{"compound": "Rb2K2SeS", "space_group": "Pmn21", "system": "-0.5% biaxial strain in the (010) plane", "method": "GGA-PBEsol", "energy relative to the unstrained structure [meV/atom]": 0.199, "mean in-plane normal stress in the tension-positive convention [GPa]": -0.193}
{"compound": "SrCaO2", "space_group": "R-3m", "system": "-4.5% biaxial strain in the (11-20) plane, other dimensions held", "method": "AM05", "energy relative to the unstrained structure [meV/atom]": 53.49, "mean in-plane normal stress in the tension-positive convention [GPa]": -13.76}
{"compound": "Mg2Cd3S3Te2", "space_group": "R3m", "system": "-0.8% uniaxial strain along [11-20]", "method": "GGA-PBEsol", "energy relative to the unstrained structure [meV/atom]": 0.252, "σ (uniaxial, tension positive) [GPa]": -0.366}
{"compound": "Sr6Bi3IBr2", "space_group": "C2/m", "system": "+1.5% biaxial strain in the (001) plane", "method": "r²SCAN", "energy relative to the unstrained structure [meV/atom]": 2.548, "mean in-plane normal stress in the tension-positive convention [GPa]": 0.684}